Computed values

FeGa3 (P4_2/mnm, tetragonal), Br_Ga (3-fold site), 1/24 substitution; r2SCAN+rVV10 (remark: doubtful); total magnetic moment per cell: 2 μ_B; largest local magnetic moment (spin contribution): 1.286 μ_B
kesterite-type Cu2ZnGeS4, Mn_Cu (site 1 of 2), 1/8 substitution; SCAN+rVV10 (remark: doubtful: the moment doesn't fit the electron count, so bands are partly filled on this k-mesh); total magnetic moment per cell: 4.371 μ_B; largest local magnetic moment (spin contribution): 4.194 μ_B
Cd6SSe2Te3 (P-4m2), neutral Cd-on-Te antisite (site 1 of 2), 24-atom cell; DFT-PBEsol (remark: doubtful: the moment doesn't fit the electron count, so bands are partly filled on this k-mesh); total magnetic moment per cell: 0.950 μ_B; largest local magnetic moment (spin contribution): 0.100 μ_B
Ni4ZnO5 (C2/m), neutral Zn-on-Ni antisite (site 1 of 2), 30-atom cell; AK13 (remark: not the ground state); total magnetic moment per cell: 22 μ_B; largest local magnetic moment (spin contribution): 1.678 μ_B
Mn2GeI6 (P-31m, trigonal), Mn_I[0], supercell size: 27 atoms; DD-RSH-CAM (remark: not the ground state); total magnetic moment per cell: 32 μ_B; largest local magnetic moment (spin contribution): 4.664 μ_B
HgC4N2H4Br2 (C2/m, monoclinic), V_H[0], supercell size: 26 atoms; r2SCAN+D4; total magnetic moment per cell: 1 μ_B; largest local magnetic moment (spin contribution): 0.446 μ_B
ringwoodite (Mg2SiO4), Au_Si, 1/8 substitution; OFR2; total magnetic moment per cell: 3 μ_B; largest local magnetic moment (spin contribution): 1.034 μ_B
ramsdellite TiO2 (Pnma, orthorhombic), Mg_Ti, 1/8 substitution; DFT-PBEsol; total magnetic moment per cell: 2 μ_B; largest local magnetic moment (spin contribution): 0.486 μ_B
Nb3Sb2Te5 (I-43m, cubic), Sn_Sb, 1/8 substitution; optB86b-vdW (remark: doubtful); total magnetic moment per cell: 0.488 μ_B; largest local magnetic moment (spin contribution): 0.065 μ_B
MgFe2P2O8 (P1, triclinic), Mg_i[0], supercell size: 26 atoms; DFT-r2SCAN; total magnetic moment per cell: 14 μ_B; largest local magnetic moment (spin contribution): 3.489 μ_B
L12 VPd3, Cd_Pd, 1/24 substitution; DFT-HSE06 (remark: not the ground state; doubtful); total magnetic moment per cell: 15.38 μ_B
Cd2Zn2SSe3 (R3m, rhombohedral), As_Se (next to 4 Zn), 1/12 substitution; r2SCAN+D3(BJ) (remark: doubtful: the moment doesn't fit the electron count, so bands are partly filled on this k-mesh); total magnetic moment per cell: 0.556 μ_B; largest local magnetic moment (spin contribution): 0.123 μ_B
RbH4VO2F4 (C2/c, monoclinic), v_F[0] (site 1 of 2), supercell size: 24 atoms; MS-PBEl; total magnetic moment per cell: 5 μ_B; largest local magnetic moment (spin contribution): 2.558 μ_B
ZnP2O4H4 (Pmma, orthorhombic), P_i[0], supercell size: 44 atoms; r2SCAN+D3(BJ)-ATM; total magnetic moment per cell: 1 μ_B; largest local magnetic moment (spin contribution): 0.129 μ_B
Mg4STe3 (Pmm2), P substituting for S, 1 in 4; TASK; total magnetic moment per cell: 0.978 μ_B; largest local magnetic moment (spin contribution): 0.345 μ_B
Ga3AlAs2Sb2 (P1, triclinic), Ga_As[0] (next to 1 Al and 3 Ga), supercell size: 32 atoms; HSE12s (remark: doubtful: a hybrid seldom loses a moment, so this one has probably kept a false state from its start); total magnetic moment per cell: 0.000 μ_B; largest local magnetic moment (spin contribution): 0.000 μ_B